DFT results

| crystal | system | theory | remark | result |
|---|---|---|---|---|
| Se + Hg system (two neutral atoms in free space) | lowest electronic state found, classical scattering by the repulsive part of the potential, by centre-of-mass energy | scalar-relativistic Hartree-Fock | not checked against measurements | σm at 100 eV 4.99 Å²; σm at 300 eV 3.26 Å²; σm at 1000 eV 1.87 Å²; σm at 3000 eV 1.02 Å² |
| the gas-phase dissociative ionization e⁻ + IrF(CO) → IrF + CO⁺ + 2 e⁻ | - | PBE0-D3(BJ)//ωB97X-D3(BJ) | not checked against measurements; includes a large, rough spin-orbit shift | minimum energy thermochemically required for the reaction at 0 K 17.04 eV |
| aqueous [Zn(CHO2)(H2O)5]⁺ | octahedral, singlet, ligand bound by 1 carboxyl O; ligand, in any protonation state: formate | B3LYP-D4/C-PCM with no outer waters | - | d(Zn–O_carboxyl) 2.060 Å; shortest zinc–water bond length 2.121 Å; Zn–H2O bond length (max) 2.158 Å |
| *CHCCH + *O → *CHCC + *OH on Mo(111) | - | rev-vdW-DF2 | not checked against measurements | reaction energy E_rxn, non-interacting separate adsorbates 0.37 eV |
| diffusion of the interstitial H along the Σ5 (210)[001] symmetric tilt grain boundary in diamond-cubic Si | charge -1 | DD-PBE0 | not checked against measurements; no finite-size charge correction | ΔEm ([001]) 0.73 eV; ΔEm ([1-20]) 0.95 eV; migration barrier along the easiest direction, referenced to bulk 0.31 eV |
| an isolated pair of neutral H and Ag atoms | lowest electronic state found, head-on collision, by centre-of-mass energy | scalar-relativistic r2SCAN | not checked against measurements | turning-point distance for a collision energy of 1000 eV 0.1944 Å; turning-point distance for a collision energy of 3000 eV 0.1044 Å |
| amorphous InGaZnO4 (a-InGaZnO4) | O atom (of a hydroxyl; neighbours Zn at 1.93 Å (which has 4 O), In at 2.08 Å (6 O); H at 0.986 Å; 0.99 Å from the defect) at interstitial H (charge +1; as a hydroxyl; nearest metals Zn at 2.5 Å, In at 2.6 Å, Ga at 3.0 Å, In at 3.0 Å and In at 3.2 Å) | HSE06 on r2SCAN geometries | such values missed their lab check; a learned potential made the glass; includes a lasting rearrangement of the glass | ¹⁷O quadrupolar coupling constant C_Q 7.02 MHz; asymmetry parameter η of the electric field gradient tensor 0.50 |
| a free-standing (210) film of 7 cation layers cut from antipolar orthorhombic (Pbca) Hf0.5Zr0.5O2 | indexed on a 10.0 × 5.2 × 5.1 Å cell, Hf and Zr in alternate planes, bare | r2SCAN on r2SCAN+rVV10 geometries | not checked against measurements | surface formation energy (mean of both faces) 1.78 J m-2; E_rel (reference: bulk monoclinic P21/c) 624.0 meV per cation; parent-crystal ΔE vs. bulk monoclinic (P21/c) 41.3 meV per cation; absolute value of the vacuum-level discontinuity across the film 0.25 eV |
| breaking of the In-Sb bond in a cluster model of InSb, InCl2(H2O)-SbH2, on reaction with OH⁻ in the aqueous phase | 3 further explicit waters, etchant at 1 mol/L, hydrolysis | ωB97M-V/SMD//B3LYP-D4 | this method missed its lab check; the change with temperature is unreliable; the metal has fewer neighbors than in many solids, so may react far more easily than its film; the metal may hold too few waters; ωB97M-V's barriers on metals are below measured ones | Gibbs free energy barrier at 80 °C (largest rise from the reactants or any preceding minimum) 122.0 kJ/mol; base-10 logarithm of the per-bond Eyring rate in s⁻¹ at 80 °C and an etchant concentration of 1 mol L⁻¹ -5.2 |
| clean Ru(0001) | reaction HfCl4 → HfCl3* + Cl* at a full inhibitor layer of iodoethane (bound by EtI → C2H4* + I* + ½ H2; 2.5 per nm²), 1.57 nm² cell | r2SCAN+rVV10 | an unconfirmed saddle; the inhibitors move aside, over an unknown barrier | Bader partial charge on the reacting Hf atom in the transition-state structure 2.17 e; Bader partial charge on the reacting Cl atom in the transition-state structure -0.58 e |
| transition state for the gas-phase addition reaction WO2Cl2 + BH3 → WH(O)(BH2O)Cl2 | singlet path, step 2 of 2 | ωB97X-D3(BJ) | - | absolute frequency of the imaginary mode 131 cm⁻¹; sum of Hirshfeld charges on the atoms of the first reactant -0.06 e |
| the gas-phase dissociative electron attachment e⁻ + CH2OMe → HCHO + CH3⁻ | parent molecule: methoxymethyl radical | CCSD(T)//ωB97X-D3(BJ) | not checked against measurements | minimum energy thermochemically required for the reaction at 0 K 0.24 eV |
| beta-Si3N4 | O at an interstitial site (O_{i}), charge +1, spin 1/2, about C1 symmetry, nucleus: Si with 4 N at 1.69 to 1.80 Å, 1.8 Å from the atom with the most spin, the higher in isotropic coupling's size of 2 such | DD-PBE0 on HSE06 geometries | the isotropic part lacks core polarization | isotropic ²⁹Si hyperfine parameter A_iso 18.8 MHz; b(²⁹Si) (A∥ = a + 2b) -0.20 MHz |
| gaseous AlCl(PH3) | name: chloro(phosphine)aluminium | ωB97M-V//ωB97X-D3(BJ) | not checked against measurements | vertical ionisation energy (VIE) 8.47 eV; IE_ad 7.73 eV; AEA 0.03 eV; vertical detachment energy (VDE) of the anion 0.42 eV |
| wurtzite Al0.67Sc0.33N(0001) capacitor with short-circuited Pt(111) electrodes | 8 cation planes thick, ordered alloy with zigzag chains of the rarer cation, fcc Pt strained to fit the film, abrupt single-domain model, with 1/3 N added for each outermost cation at its top interface, polarized toward the top interface | RPBE on r2SCAN+rVV10 geometries | the same calculation in HSE06 missed its lab check | electron Schottky barrier height with polarization pointing away from the interface 1.61 eV; n-type Schottky barrier with polarisation pointing towards the interface 1.94 eV; hole SBH at the interface on the tail side of the polarization vector 1.36 eV; depth of the valence-band maximum below the electrode Fermi level (P toward the interface) 1.02 eV |
| a-Al2O3 with an OH site density of 7.2 sites/nm² | HfCl4 adsorbed on a full inhibitor layer of (dimethylamino)trimethylsilane (bound by SiMe3(NMe2) + H* → SiC3H9* + C2H7N; 2.7 per nm²), 1.11 nm² cell, gas at 10 Pa | transition-state theory on HSE06-D3(BJ)//r2SCAN+rVV10 | not checked against measurements; one patch of a glass that a learned potential made; the slab has a lower form; with estimated vibrations | log10 of the equilibrium fractional coverage of the molecular (non-dissociated) precursor state at 250 °C, ignoring its reactions -5.6 |